{"compound": "tetragonal SrTiO3", "space_group": "I4/mcm", "system": "Pd on Ti's site, net spin 1 μB at charge -1 and 2 μB at charge -2", "method": "HISS", "remark": "depends on the cell's size; may include a distortion of the host itself", "generalised configuration coordinate offset ΔQ between the -1 and -2 charge states [amu^½ Å]": 2.58, "largest shift in atomic position between the relaxed -1 and -2 charge states [Å]": 0.18}
{"compound": "α-quartz SiO2", "space_group": "P3221", "system": "P on Si's site next to Sn on Si's site, net spin 1 μB at charge 0 and 0 μB at charge -1, in a metastable form at charge -1", "method": "hybrid DFT (HSE06)", "generalised configuration coordinate offset ΔQ between the 0 and -1 charge states [amu^½ Å]": 4.71, "largest shift in atomic position between the relaxed 0 and -1 charge states [Å]": 0.55}
{"compound": "monoclinic ZrO2", "space_group": "P21/c", "system": "Sn on Zr's site, net spin 1 μB at charge +1 and 0 μB at charge 0", "method": "HISS", "generalised configuration coordinate offset ΔQ between the +1 and 0 charge states [amu^½ Å]": 2.89, "largest shift in atomic position between the relaxed +1 and 0 charge states [Å]": 0.18}
{"compound": "β-trisilicon tetranitride", "system": "vacancy-Ti pair (Va_N–Ti_Si), on the N site with 3 Si neighbours at a mean 1.73 Å, net spin 0 μB at charge +3 and 1 μB at charge +2, in a metastable form at charge +3", "method": "DFT (r2SCAN)", "remark": "one charge is never the lowest (negative U); one charge would lose its carrier to a band", "generalised configuration coordinate offset ΔQ between the +3 and +2 charge states [amu^½ Å]": 3.50, "largest shift in atomic position between the relaxed +3 and +2 charge states [Å]": 0.56}
{"compound": "2H-aluminium nitride", "system": "Ag substitutional on Al (Ag_Al), net spin 2 μB at charge 0 and 1 μB at charge -1", "method": "DFT (r2SCAN)", "generalised configuration coordinate offset ΔQ between the 0 and -1 charge states [amu^½ Å]": 1.07, "largest shift in atomic position between the relaxed 0 and -1 charge states [Å]": 0.07}
{"compound": "hafnium zirconate", "space_group": "Pc", "system": "H-C pair (H_i–C_O), on the O site with 2 Hf + 1 Zr neighbours at a mean 2.11 Å, net spin 1 μB at charge +2 and 0 μB at charge +1, in a metastable form at charge +1", "method": "hybrid DFT (HSE06)", "remark": "it has rearranged away from the named sites; one charge is never the lowest (negative U)", "generalised configuration coordinate offset ΔQ between the +2 and +1 charge states [amu^½ Å]": 2.12, "largest shift in atomic position between the relaxed +2 and +1 charge states [Å]": 0.22}
{"compound": "S_O near the amorphous HfO2/MoS2 monolayer heterointerface", "system": "5.5 Å into the amorphous HfO2 from interface 2, at a site bonded to 3 Hf", "method": "HSE06+D3(BJ)", "remark": "one site in one model; a metastable level; not converged with the cell's size; its depth differs with its charge; this method missed its lab check; includes rebonding", "mass-weighted structural difference between the equilibrium geometries in charge states +4 and +3 [amu^½ Å]": 15.8}
{"compound": "α-aluminum(III) oxide", "space_group": "R-3c", "system": "vacancy-F pair (Va_O–F_O), net spin 0 μB at charge +3 and 1 μB at charge +2, in a metastable form at charge +3", "method": "HISS", "remark": "the pair isn't bound at some charges", "generalised configuration coordinate offset ΔQ between the +3 and +2 charge states [amu^½ Å]": 1.90, "largest shift in atomic position between the relaxed +3 and +2 charge states [Å]": 0.20}